DFT results

According to DFT-r2SCAN, HfTi3CN2 (space group P1) has a volume of 11.7 Å³ per atom.